First-principles data

According to r2SCAN+rVV10, a surface Ti atom (bonded to 5 N, and to Cl of the adsorbate; level with the adsorbate-free surface's top heavy atom; one of 4 alike) beside intact adsorbed WCl5 on bare TiN(100) (coverage 0.86 per nm²) has a shortest Ti–N bond length of 2.10 Å, a length of the longest titanium–nitrogen bond of 2.16 Å and a surface–adsorbate Ti–Cl bond length of 2.42 Å.